DFT results

| crystal | system | method | remark | result |
|---|---|---|---|---|
| reaction Al(CH3CH(CH2)CH3)(acac)* → Al(CH3CH(CH2)CH3)* + acac* on Al-terminated Ni2Al3(10-11) | acac: acetylacetonate | optB88-vdW//rev-vdW-DF2 | this method puts whole depositions too far uphill | ΔE<sub>rxn</sub> (species adsorbed separately) 0.30 eV |
| hydroxylated bixbyite In<sub>2</sub>O<sub>3</sub>(111) surface with a bridging OH density of 3.4 nm⁻² | reaction O-H* + Ta(NMe2)5 → O-Ta(NMe2)4* + HNMe2 (first ligand exchange), cell cross-section 1.78 nm² parallel to the surface | rev-vdW-DF2//r2SCAN+rVV10 | not checked against measurements; charge probably enters the slab's conduction band, so it's sensitive to the k-mesh and method | reaction energy to the adsorbed product state, referenced to the separated reactants, before desorption -1.75 eV; product desorption energy 0.56 eV |
| otherwise clean GaP(110) | reaction H* + H* → H2(g) (recombinative desorption) at two bonded surface atoms (Ga-H and P-H), 1.25 nm² cell | r2SCAN+rVV10 | not checked against measurements | reaction energy to the separated products 0.49 eV |
| reaction Al(CH3CH(CH2)CH3)2(N(CH3)2)* → Al(CH3CH(CH2)CH3)2* + N(CH3)2* on Al-terminated D023-ZrAl3(110) | - | rev-vdW-DF2 | this method puts whole depositions too far uphill | ΔE<sub>rxn</sub> (species adsorbed separately) -0.37 eV |
| Rh(100) surface reaction step Al(CH<sub>3</sub>)<sub>3</sub>Cl(s) + Rh(CO)<sub>2</sub>(s) → Al(CH<sub>3</sub>)<sub>2</sub>Cl(s) + Rh(CH<sub>3</sub>)(CO)<sub>2</sub>(s), with (s) denoting an adsorbed surface species | - | optB88-vdW//rev-vdW-DF2 | this method puts whole depositions too far uphill | ΔE<sub>rxn</sub> (species adsorbed separately) -1.01 eV |
| reaction Ti(CH3CH(CH3)O)2* → Ti(CH3CH(CH3)O)* + CH3CH(CH3)O* on Si/Ti-terminated Ti5Si3(0001) | - | rev-vdW-DF2 | this method puts whole depositions too far uphill; the program warned about an electronic state | ΔE<sub>rxn</sub> (species adsorbed separately) -0.52 eV |
| CH<sub>2</sub>CH* → C<sub>2</sub>H<sub>2</sub>* + H* step on a θ-CuAl<sub>2</sub>(101) slab with mixed Al/Cu termination | - | rev-vdW-DF2 | not checked against measurements | ΔE<sub>rxn</sub> (species adsorbed separately) 0.19 eV |
| *HCHO → *HCO + *H on PF<sub>3</sub>*-precovered Mo(110), 3.6 PF<sub>3</sub>* nm⁻² | 1.12 nm² of surface per periodic cell | RPBE//rev-vdW-DF2 | not checked against measurements | ΔE<sub>rxn</sub> (species adsorbed separately) -0.45 eV |
| the reaction cyclo[C(CH2O)CHCHCHCH]* → cyclo[C(CH2)CHCHCHCH]* + O* on Ir(100) | - | RPBE//rev-vdW-DF2 | not checked against measurements | ΔE<sub>rxn</sub> (species adsorbed separately) -0.31 eV |
| reaction NiCl2* + SiH3* → NiCl* + SiH3Cl* on Ni/Si-terminated NiSi(010) (axes b < a < c) | - | RPBE//rev-vdW-DF2 | this method puts whole depositions too far uphill; a pose with a barely broken bond is lower | ΔE<sub>rxn</sub> (species adsorbed separately) -0.04 eV |
| ALD surface step BH<sub>3</sub>* + Cl* → BH<sub>2</sub>* + HCl* on Ru(0001) with 5.9 nm⁻² of preadsorbed Cl | 1.02 nm² of surface per periodic cell | optB88-vdW//rev-vdW-DF2 | not checked against measurements | ΔE<sub>rxn</sub> (species adsorbed separately) 0.71 eV |
| reaction Hf(cyclo[CCHCHCHCH])(CH3)2(Cp)* → Hf(CH3)2(Cp)* + cyclo[CCHCHCHCH]* on Hf/N-terminated HfN(100) | - | RPBE//rev-vdW-DF2 | this method puts whole depositions too far uphill | ΔE<sub>rxn</sub> (species adsorbed separately) 0.12 eV |
| Al(CH<sub>3</sub>)<sub>2</sub>* + CuCl* → Al(CH<sub>3</sub>)<sub>2</sub>Cl* + Cu* over Al/Cu-terminated η2-CuAl(001), axes labelled so that b < c < a | - | RPBE//rev-vdW-DF2 | this method puts whole depositions too far uphill | ΔE<sub>rxn</sub> (species adsorbed separately) -0.01 eV |
| amorphous SiO<sub>2</sub> with a surface OH density of 4.1 nm⁻² | reaction O-H* + O-Pd(hfac)* → (O)2Pd* + Hhfac (later ligand exchange; following O-H* + Pd(hfac)2 → O-Pd(hfac)* + Hhfac; the grafted Pd is bonded to one O and one OH of the surface), calculated in a cell of 1.45 square nanometers | HSE06-D3(BJ)//r2SCAN+rVV10 with a ωB97M-V cluster correction | not checked against measurements; may be largely strain; one patch of a glass that a learned potential made | reaction energy to the separated products 3.35 eV; surface reaction energy before desorption of the gaseous product 1.34 eV; gaseous product desorption energy 2.01 eV |
| otherwise clean InN(11-20) | reaction Cl* + H* → HCl(g) (recombinative desorption) at two bonded surface atoms (In-Cl and N-H), 1.40 nm² cell | rev-vdW-DF2//r2SCAN+rVV10 | not checked against measurements | ΔE<sub>rxn</sub> (separated products) 2.41 eV |
| a-Si<sub>4</sub>O<sub>5</sub>N<sub>2</sub> | reaction Si-O + H2 → Si-H + H-O of one molecule with one Si-O bond, average of 3 typical bonds | r2SCAN+rVV10 | this method missed its lab check on reaction energies; a learned potential made the glass; at some sites the attacked bond doesn't fully break | ΔE<sub>r</sub> with respect to the isolated gas molecule and the empty glass host (exothermic if < 0) 2.04 eV |
| a-Y<sub>2</sub>Si<sub>2</sub>O<sub>7</sub> | reaction Y-O + NH3 → Y-NH2 + H-O of one molecule with one Y-O bond, minimum over the sampled bonds of this type | PBE0-D3(BJ) on r2SCAN+rVV10 geometries | the same calculation in r2SCAN+rVV10 missed its lab check on reaction energies; a learned potential made the glass; the search is unsure in glasses with a metal; the attacked bond doesn't fully break | ΔE<sub>r</sub> with respect to the isolated gas molecule and the empty glass host (exothermic if < 0) -0.70 eV |
| WO(C<sub>2</sub>H<sub>5</sub>)F<sub>3</sub>(a) → WOF<sub>3</sub>(a) + C<sub>2</sub>H<sub>5</sub>(a) on the tungsten (110) surface | - | optB88-vdW//rev-vdW-DF2 | this method puts whole depositions too far uphill | ΔE<sub>rxn</sub> (species adsorbed separately) -0.90 eV |
| a-Nb<sub>2</sub>O<sub>5</sub> | reaction Nb-O + HCl → Nb-Cl + H-O of one molecule with one Nb-O bond, minimum over the sampled bonds of this type | rev-vdW-DF2 on r2SCAN+rVV10 geometries | the same calculation in r2SCAN+rVV10 missed its lab check on reaction energies; a learned potential made the glass; the search is unsure in glasses with a metal; the attacked bond doesn't fully break | ΔE<sub>r</sub> with respect to the isolated gas molecule and the empty glass host (exothermic if < 0) -1.06 eV |
| surface dissociation of Al(C<sub>2</sub>H<sub>5</sub>)<sub>2</sub>(acac)* into Al(C<sub>2</sub>H<sub>5</sub>)<sub>2</sub>* and acac* on Al-terminated NiAl(100) | acac: acetylacetonate | r2SCAN+rVV10//rev-vdW-DF2 | this method puts whole depositions too far uphill | ΔE<sub>rxn</sub> (species adsorbed separately) 0.30 eV |
| the reaction Ni(CH3)Cl* → NiCl* + CH3* on Ni(111) | - | rev-vdW-DF2 | this method puts whole depositions too far uphill | ΔE<sub>rxn</sub> (species adsorbed separately) 0.14 eV |
| a-Si<sub>2</sub>N<sub>2</sub>O (1.7 NH<sub>2</sub> nm⁻², 3.4 OH nm⁻², 3.4 NH nm⁻²) | etch step (*NH)2(*O)SiF + HF(g) + HF(g) → (*NH)(*O)SiF2 + *NH2 + HF(g) (HF breaking the Si-N back bond, with a second HF as the proton's relay), Si–F = 1.59 Å, Si–O = 1.64 Å and Si–N = 1.69/1.71 Å at the reacting Si before scission of its 1.71 Å bond, 1.18 nm² supercell | r2SCAN+rVV10 | not checked against measurements; its edge-sharing tetrahedra may be unusually reactive; one patch of a glass that a learned potential made; one site of one small amorphous model; the surface is metastable, as it has a lower form | ΣE(isolated products) − ΣE(isolated reactants) -1.37 eV; E(adsorbed products) − E(separated reactants) -1.75 eV; desorption energy of the gas-phase product 0.38 eV |
| dissociation of adsorbed SiCl<sub>3</sub>N(CH<sub>3</sub>)<sub>2</sub> to adsorbed N(CH<sub>3</sub>)<sub>2</sub> and SiCl<sub>3</sub> on Si-terminated HfSi(210) (lattice constants b < c < a) | - | r2SCAN+rVV10//rev-vdW-DF2 | not checked against measurements | ΔE<sub>rxn</sub> (species adsorbed separately) -1.06 eV |
| amorphous HfAl2O5 | reaction Al-O + H2 → Al-H + H-O of one molecule with one Al-O bond, at one 1.79 Å bond picked as typical, with the attacked Al bonded to 4 O, and the leaving O to 1 Al and 2 Hf at angles of 120° and 128° to the bond | r2SCAN+rVV10 | this method missed its lab check on reaction energies; a learned potential made the glass; other bonds change too; the search is unsure in glasses with a metal; the attacked bond doesn't fully break | ΔE<sub>r</sub> with respect to the isolated gas molecule and the empty glass host (exothermic if < 0) 1.97 eV |